Simulation summary

PBEsol ΔSCF on r2SCAN+rVV10 geometries gives a C atom (in C7H9O2Si; bonded to 3 H and O) of the adsorbed product of the step O-SiPh(OMe)2* + H2O → O-SiPh(OH)(OMe)* + MeOH (earlier: SiPh(OMe)3 binds at O-H and loses OMe as MeOH) on α-cristobalite SiO2(101) with 4.9 single silanols per nm² (coverage 0.61 per nm²) (remark: not checked against measurements; the product may have lower forms) a core-level C 1s binding-energy shift relative to C bonded to 3 H and O in gaseous SiPh(OMe)3 of -0.18 eV.
r2SCAN predicts that a nearest-neighbor Nᵢ–Si_{C} pair in 4H-silicon carbide (4H polytype, charge +1, C1 symmetry, local vibrational mode: the 3rd highest of 5, in a phonon gap) has a squared amplitude of the normalized mass-weighted eigenvector on a C atom 2.10 Å from the defect Si of 0.32, a fraction of the mode's kinetic energy localized on the defect's Si atom of 0.16, a fractional contribution to the mode kinetic energy from one Si neighbor 2.10 Å from the defect's Si of 0.10, a squared amplitude of the normalized mass-weighted eigenvector on a C atom 2.40 Å from the defect Si of 0.07 and a fractional contribution to the mode kinetic energy from one Si neighbor 2.18 Å from the defect's Si of 0.03.
LAK on r2SCAN geometries gives an O atom (bonded to 2 In, 1 Ga and 1 Zn; 3.98 Å from the defect) at interstitial H (charge +1; as a hydroxyl; nearest metals Zn at 2.5 Å, In at 2.6 Å, Zn at 2.7 Å, Ga at 2.9 Å and Zn at 2.9 Å) in amorphous In-Ga-Zn oxide (In:Ga:Zn = 2:1:1) (remark: such values missed their lab check; a learned potential made the glass; includes a lasting rearrangement of the glass) a C_Q(¹⁷O) of 2.57 MHz.
rev-vdW-DF2 predicts that the sublimation Ga2(C4H7O3)2(Me)4(s) → Ga2(C4H7O3)2(Me)4(g) (C4H7O3 has SMILES COC(=O)C(C)[O-]) (molecular crystal, space group P21, 2 formula units per primitive cell) (remark: this method missed its lab check on differences between like compounds; probably too high, as the crystal has no thermal expansion or disorder) has a ΔS_subl (T = 298 K, P = 1 bar) of 258 J/(mol K).
r2SCAN on HSE06 geometries predicts that Rh on Ge's site in rutile GeO2 in P42/mnm (charge +1, spin 1, about D2h symmetry, nucleus: O with 2 Ge at 1.89 to 1.95 Å and 1 Rh at 1.91 Å, 1.91 Å from the atom with the most spin, mean of 4 alike) (remark: in a test radical the isotropic part was over 25% off the all-electron value) has a ¹⁷O A_iso of -10.6 MHz and a ¹⁷O anisotropic HFCC A_aniso (A∥ = A_iso + 2A_aniso) of -13.8 MHz.
rev-vdW-DF2//r2SCAN+rVV10 gives the reaction Al* + 3 F* + 3 H2O(g) → Al vacancy + Al(OH)3(g) + 3 HF(g) at a top Al atom (originally bonded to 6 F) on sixfold-coordinated site on the α-AlF₃ (01-12) surface (surface area of 1.92 nm² per cell) (remark: r2SCAN+rVV10 missed its lab check on which materials etch) a total reaction energy per atom removed of 6.22 eV.
harmonic transition-state theory on rev-vdW-DF2 predicts that the reaction MoCp(CO)(NO)* → MoCp(NO)* + CO* on Mo(111) (remark: this method missed its lab check on barriers; further bonds break past the saddle) has a log10 of the site-normalized backward rate constant in s⁻¹ at unit coverages, 300 °C of 12.6.
r2SCAN gives vacancy-assisted zinc migration in ruthenium monosilicide in Pm-3m (substitutional on the Si site, paired with V_Si) (remark: this method missed its lab check; may not be converged with the cell's size) an extrinsic diffusion activation energy (fixed vacancy concentration) of 2.28 eV.
LAK on r2SCAN geometries predicts that the P-4m2 phase of GaAlAs₂ in which cadmium substitutes for 12.5% of the gallium atoms (1.4×10²¹ dopants per cm³) (ordered alloy, periodically repeated neutral dopants, lattice constants fixed at the undoped r2SCAN values, no SOC) (remark: not checked against measurements) has a hole–dopant coupling strength (RMS matrix element × cell volume, Δk = 0.78 Å⁻¹, 0.23 eV from the VBM) of 100 eV Å³.
G0W0@ωB97X-D3(BJ)//ωB97X-D3(BJ) gives gaseous MoCl4(OEt) (name: tetrachloro(ethoxo)molybdenum) (remark: not checked against measurements) a binding energy of the occupied level numbered 13 from the HOMO, degenerate sets counted once of 13.9 eV, a binding energy of the occupied level numbered 14 from the HOMO, degenerate sets counted once of 13.9 eV, a binding energy of the occupied level numbered 15 from the HOMO, degenerate sets counted once of 14.1 eV, a binding energy of the occupied level numbered 16 from the HOMO, degenerate sets counted once of 14.2 eV, a binding energy of the occupied level numbered 17 from the HOMO, degenerate sets counted once of 14.4 eV and a binding energy of the occupied level numbered 18 from the HOMO, degenerate sets counted once of 14.6 eV.
HSE06 predicts that an O vacancy with one H 2.2 Å away (charge 0; as H on metal; the missing O was bonded to 2 In and 1 Ga; the metals nearest to the vacant site are Ga at 1.7 Å, In at 2.0 Å, In at 2.4 Å, Ga at 3.4 Å and Zn at 3.5 Å) in amorphous In-Ga-Zn oxide (In:Ga:Zn = 3:1:2) (remark: not checked against measurements; a learned potential made the glass) has an energy relative to the average of the states with one more and one fewer electron (positive means this form is never stable) of 0.95 eV.
r2SCAN+rVV10 predicts that a bilayer of H-MoSeTe (Se-Mo-Te from the bottom) on H-MoSeTe (Te-Mo-Se from the bottom) in AbA AbA stacking (sites lettered from the bottom, anions in capitals) (remark: not checked against measurements) has a total energy referenced to the AbA BcB-stacked structure of 85.66 meV per unit cell and a vertical distance between the nearest atomic planes of adjacent layers of 3.844 angstrom.
rev-vdW-DF2 gives SiH₂I₂(ads) on Mo₅Si₃(110) with Si termination (remark: some starts fell apart, so it may be short-lived) a d_min(I–Mo), adsorbate I to surface Mo of 2.83 angstrom, a shortest Si(adsorbate)–Si(surface) bond length of 2.42 angstrom, a d(I–Si) in the adsorbate of 2.76 angstrom and a d(Si–H) in the adsorbate of 1.50 angstrom.
HSE06//r2SCAN+rVV10 predicts that the reaction Cl(g) → Cl(surface) on Cl adsorbed on clean In₀.₅Ga₀.₅As(110), coverage 1.4 nm⁻² (surface area of 1.46 nm² per cell) (remark: r2SCAN+rVV10 missed its lab check on metals; a rebuilt layer, which a real surface needn't reach; the alloy is an ordered stand-in) has an integral reaction energy at this coverage, averaged from zero coverage of -2.84 eV.
HSE06 gives a nearest-neighbor Niᵢ–Se_{Si} pair in silicon (q = +1, S = 1/2, approximate Cs symmetry) (remark: probably depends on the cell's size) a total spin population on the Ni atoms of 0.08 electrons, a total spin population on the Se atoms of 0.05 electrons and a total spin population on the Si atoms of 0.88 electrons.
PBEsol with a finer k-mesh on r2SCAN+rVV10 geometries gives a shorted capacitor of wurtzite Al0.67Sc0.33N (0001) between Mo(110) electrodes (8 cation planes thick, ordered alloy with zigzag chains of the rarer cation, bcc Mo strained to fit the film, single domain, with 1/3 F added for each outermost cation at its top interface, polarized toward the top interface) (remark: the same calculation in HSE06 missed its lab check) a Φn (P pointing away from the interface) of 0.78 eV, an electron SBH at the interface on the head side of the polarization vector of 1.11 eV, a hole SBH at the interface on the tail side of the polarization vector of 2.05 eV and a hole SBH at the interface on the head side of the polarization vector of 1.73 eV.
harmonic transition-state theory on r2SCAN+rVV10//rev-vdW-DF2 predicts that the reaction SiH2F* → SiH2* + F* on Si-terminated HfSi(210) (axes b < c < a) (remark: the same calculation in rev-vdW-DF2 missed its lab check on barriers) has a log10 kf(200 °C) in s⁻¹ of 8.7, a log10 kf(300 °C) in s⁻¹ of 9.5, a log10 kf(400 °C) in s⁻¹ of 10.0 and a log10 of the site-normalized backward rate constant in s⁻¹ at unit coverages, 300 °C of 6.1.
B3LYP-D4/C-PCM gives the second intermediate in the aqueous cleavage of the Si-Ge bond of Si(OH)2-Ge on an edge of a ten-atom cage cut from silicon and capped with H, as on a (100) face, with Si elsewhere (a cluster model of SiGe) by HF2⁻ (3 further explicit waters, etchant at 1 mol/L, associative path; at this point: with the bond broken and a new group on the center) a Si–Ge distance to the leaving group of 4.164 angstrom, a new Si–F bond length of 1.625 angstrom and an entering group–reaction centre–leaving group bond angle of 146 deg.
HSE06 on r2SCAN geometries predicts that an O atom (bonded to 2 In and 2 Zn; 3.72 Å from the defect) at an O vacancy (charge +2; the missing O was bonded to 2 In and 2 Zn; nearest metals In at 2.1 Å, Zn at 2.4 Å, In at 2.6 Å, Zn at 2.8 Å and Zn at 2.8 Å) in In-Ga-Zn oxide (amorphous, 5:1:3 metal atomic ratio) (remark: such values missed their lab check; a learned potential made the glass; includes a lasting rearrangement of the glass) has a C_Q(¹⁷O) of 1.21 MHz.
rev-vdW-DF2 gives CH₃OH* → CH₂OH* + H* on Ir(211) already carrying 12.8 × 10¹⁴ F adatoms/cm² (in-plane cell area 1.09 nm²) (remark: this method missed its lab check on clean surfaces' barriers; any barrier to entering the layer is left out) a transition-state energy relative to the gas-phase reactant of -1.03 eV.
harmonic transition-state theory on rev-vdW-DF2 predicts that the decomposition of surface-bound SiH(CH₃)₃ to surface-bound Si(CH₃)₃ and H on Ru(0001) with 5.9 coadsorbed CH₃ per nm² (in-plane cell area 1.02 nm²) (remark: this method missed its lab check on clean surfaces' barriers; an adsorbed state may be short-lived; may be too fast, as any rise to the separated fragments isn't counted) has a log10 kf(200 °C) in s⁻¹ of 8.7, a log10 kf(300 °C) in s⁻¹ of 9.2 and a log10 kf(400 °C) in s⁻¹ of 9.5.
HSE06 gives the Ir_{Si} defect in beta-silicon nitride (charge -1, spin 1, about Cs symmetry, nucleus: N with 2 Si at 1.66 Å and 1 Ir at 2.03 Å, 2.03 Å from the atom with the most spin, mean of 2 alike) (remark: the ground state is unsure) an a_iso(¹⁴N) of 6.84 MHz, an axial part b of the ¹⁴N hyperfine interaction (A∥ = a_iso + 2b) of 2.15 MHz, an e²Qq/h (¹⁴N) of -1.88 MHz, an asymmetry parameter of the electric-field-gradient (EFG) tensor of 0.40, a net unpaired spin inside the atomic Voronoi polyhedron of 0.147 electrons and a s-orbital spin population in the atom's PAW sphere of 0.006 electrons.
r2SCAN gives a Ga atom (bonded to 6 O; 3.66 Å from the defect) at an O vacancy with one H 2.8 Å away (charge -1; as H on metal; the missing O was bonded to 3 Ga; the metals nearest to the vacant site are Ga at 1.5 Å, Ga at 1.6 Å, Ga at 2.3 Å, Ga at 2.9 Å and Ga at 3.1 Å) in amorphous GaZnO_x (Ga/Zn = 5/1) (remark: not checked against measurements; a learned potential made the glass; metals trap two of the electrons; without the cell's charged background, about 0.2 eV higher per unit of positive charge; with the core hole its sign may differ) an initial-state Ga 1s core-level binding energy shift relative to the Ga average in the defect-free film of -0.64 eV and a Ga 1s binding energy shift without final-state effects, relative to the same atom in the absence of the defect of -0.05 eV.
RPBE//rev-vdW-DF2 predicts that SiH₂I₂ on Ni/Si-terminated NiSi(111) with preadsorbed Cp (1.9 nm⁻²) (in-plane cell area 1.54 nm²) (remark: the same calculation in rev-vdW-DF2 missed its lab check on clean surfaces; an adsorbed state may be short-lived) has an Ead (negative = bound) of 0.18 eV.
HSE06 predicts that a nearest-neighbor Vac_{Zn}–In_{Zn} pair in zinc oxide (ground-state configuration in each charge state) (remark: not checked against measurements) has a lowest principal elastic dipole moment at charge +1 and EF = Ev (positive sign: defect expands the lattice) of 7.1 eV, an intermediate principal component of the defect elastic dipole in charge state +1, Fermi energy at the valence-band maximum, positive for a defect that expands the host of 11.8 eV and a largest eigenvalue of the defect force-dipole tensor at charge +1, with the Fermi level at the valence band edge (positive when the defect expands the lattice) of 11.9 eV.
rev-vdW-DF2 predicts that an ordered monolayer of the carboxylic acid C12H25NO2 (R-COOH → RCOO* + H*, R = 11-aminoundecyl, H* on a surface anion) on bare (10-10) surface of AlN (surface density 4.32 molecules per nm², 2 in each cell) (remark: this kind of calculation missed its lab check; such tilts were far too large) has an average tilt of the tails away from the perpendicular to the surface of 42 deg.
LAK on r2SCAN+rVV10 geometries predicts that 2H-WS₂:Se (P63/mmc, 6.25% S-site substitution, [Se] = 2.3×10²¹ cm⁻³) (layered bulk crystal, periodic neutral dopants, pristine r2SCAN+rVV10 cell, no SOC) (remark: not checked against measurements) has a number of delocalized host-band carriers per dopant atom of 0.00.
r2SCAN+rVV10 predicts that a surface Al atom (bonded to 8 Al, and to Cl of the adsorbate; 0.1 Å above the adsorbate-free surface's top heavy atom) beside reacted ClF3 (split into Cl (on Al) and 3 × F (on Al)) on Al(111) (clean surface) (θ = 0.91 nm⁻²) (remark: other products may be lower) has a smallest bonded Al–Al distance of 2.73 angstrom, a maximum Al–Al bond length of 2.92 angstrom and a bond length between surface Al and adsorbate Cl of 2.42 angstrom.
LAK on r2SCAN geometries gives an O atom (bonded to 4 In; 3.61 Å from the defect) at an O vacancy (charge +2; the missing O was bonded to 3 In; nearest metals In at 2.5 Å, In at 2.6 Å, In at 2.6 Å, In at 3.4 Å and In at 3.4 Å) in amorphous InZnO_x (In/Zn = 5/1) (remark: such values missed their lab check; a learned potential made the glass) a C_Q(¹⁷O) of -2.95 MHz.
RPBE ΔSCF on r2SCAN+rVV10 geometries gives a C atom (in C2H6N; bonded to 3 H and N, and to 2 Ti of the surface) of reacted SiMe2(NMe2)2 (split into C4H10NSi (on Ti), 2 × H (on Ti) and C2H6N (on Ti)) on Ti(0001) (clean surface) (θ = 0.84 nm⁻²) (remark: not checked against measurements; other products may be lower) a work-function-corrected C 1s BE shift (adsorbate-free surface Φ added) relative to C bonded to 3 H and N in gas-phase Me2Si(NMe2)2 of -0.75 eV.
r2SCAN+rVV10 on r2SCAN geometries predicts that the recoil ejection of WH from the surface of H/W(110) at a coverage of 14.2 atoms/nm² (WH with its shared ligands kicked outward normal to the surface, its W bonded to 10 surface W and 2 surface H atoms, its H atoms making 2 bonds to surface W, W 1.10 Å under the uppermost atom, 0.85 nm², 0 K) (remark: the same calculation in r2SCAN missed its lab check on differences between elements' cohesive energies) has an energy cost of removing a neutral WH group with both fragment and surface held rigid of 10.92 eV.
r2SCAN gives a Zn atom (bonded to 4 O; 2.44 Å from the defect) at interstitial H (charge +1; as a hydroxyl; nearest metals Zn at 2.4 Å, Zn at 2.4 Å, Zn at 2.6 Å, In at 2.6 Å and In at 2.9 Å) in amorphous InZnO_x (In/Zn = 1/3) (remark: such values missed their lab check; a learned potential made the glass) a nuclear quadrupole coupling constant C_Q of ⁶⁷Zn of 19.6 MHz and an EFG tensor asymmetry of 0.47.